Simulation summary

BeMg$_3$S$_2$Te$_2$ [R3m, no. 160] by DFT-PBEsol → elastic-constant Debye temperature T$_D$ 260.4 K
HfScCu [I4mm] by DFT-PBEsol → elastic-constant Debye temperature T$_D$ 279.6 K
KNaCu$_2$Te$_2$ [P$\bar{3}$m1, no. 164] by DFT-PBEsol → elastic-constant Debye temperature T$_D$ 230.2 K
LuSbO$_4$ [P2/c, no. 13] by DFT-PBEsol → elastic-constant Debye temperature T$_D$ 383.6 K
K6Ag2IBr3 [C2] by DFT-PBEsol → elastic-constant Debye temperature T$_D$ 141.9 K
Ca$_2$MgO$_3$ [P$\bar{3}$m1, no. 164] by DFT-PBEsol → elastic-constant Debye temperature T$_D$ 691.9 K
LaBiGa2O6 [R3] by DFT-PBEsol → elastic-constant Debye temperature T$_D$ 436.9 K
ordered InP$_{0.5}$Sb$_{0.5}$ [Pmn2$_1$, no. 31] by PET-OMAD-S (machine-learned potential) → elastic-constant Debye temperature T$_D$ 217.2 K
Ba$_2$Co$_2$RhAuB$_4$ [C222, no. 21] by DFT-PBEsol → elastic-constant Debye temperature T$_D$ 355.0 K
PdNiGeSi [Pmc2$_1$, no. 26] by DFT-PBEsol → elastic-constant Debye temperature T$_D$ 401.0 K
Sc$_2$In$_2$YN$_5$ [R3m, no. 160] by DFT-PBEsol → elastic-constant Debye temperature T$_D$ 584.0 K
RuPt$_2$Ag [P4/mmm, no. 123] by DFT-PBEsol → elastic-constant Debye temperature T$_D$ 323.8 K
Cd$_2$ScBiO$_6$ [R3, no. 146] by DFT-PBEsol → elastic-constant Debye temperature T$_D$ 411.6 K
Ga$_3$AlSb$_2$As$_2$ [Pmm2, no. 25] by DFT-PBEsol → elastic-constant Debye temperature T$_D$ 287.6 K
TlLaTe$_2$ [R3m, no. 160] by DFT-PBEsol → elastic-constant Debye temperature T$_D$ 143.2 K
NbTi$_3$Si$_2$Ge$_2$ [Pm, no. 6] by DFT-PBEsol → elastic-constant Debye temperature T$_D$ 496.6 K
SrSnTe$_2$ [R$\bar{3}$m, no. 166] by DFT-PBEsol → elastic-constant Debye temperature T$_D$ 205.5 K
CuAl$_2$AsSe$_2$ [I$\bar{4}$m2, no. 119] by DFT (LDA) → elastic-constant Debye temperature T$_D$ 317.5 K
In$_2$Ga$_3$N$_2$As$_3$ [Imm2, no. 44] by DFT-PBEsol → elastic-constant Debye temperature T$_D$ 290.3 K
Ga6AsP3Sb2 [P1] by PET-MAD-S 1.6+D3(BJ) (machine-learned potential) → elastic-constant Debye temperature T$_D$ 332.2 K
Na$_3$AgLi$_2$Sb$_2$ [P3m1, no. 156] by PET-OMat-S (machine-learned potential) → elastic-constant Debye temperature T$_D$ 183.0 K
MgScHf [I4mm, no. 107] by DFT-PBEsol → elastic-constant Debye temperature T$_D$ 299.6 K
KLiTe [P6$_3$/mmc, no. 194] by DFT (LDA) → elastic-constant Debye temperature T$_D$ 233.8 K
LaPdCu$_4$ [Cmmm, no. 65] by DFT-PBEsol → elastic-constant Debye temperature T$_D$ 307.0 K
LuNbSe$_4$ [C2/c, no. 15] by DFT-PBEsol → elastic-constant Debye temperature T$_D$ 238.3 K
Cs$_2$Ag$_2$ZrS$_3$Se [P1, no. 1] by DFT-r2SCAN → elastic-constant Debye temperature T$_D$ 183.3 K
RhAg$_2$Ga [P4/mmm, no. 123] by DFT-PBEsol → elastic-constant Debye temperature T$_D$ 318.9 K
MgBe$_7$S$_5$Se$_3$ [P3m1, no. 156] by DFT-PBEsol → elastic-constant Debye temperature T$_D$ 504.1 K
B$_4$NAs$_2$Bi [I$\bar{4}$, no. 82] by DFT-PBEsol → elastic-constant Debye temperature T$_D$ 582.6 K
Sr$_3$STe$_2$ [I4/mmm, no. 139] by DFT-PBEsol → elastic-constant Debye temperature T$_D$ 237.7 K
Ca$_4$GeS$_5$ [I4, no. 79] by DFT-r2SCAN → elastic-constant Debye temperature T$_D$ 418.4 K
Ir2PtCuAl4 [C222] by DFT-PBEsol → elastic-constant Debye temperature T$_D$ 398.5 K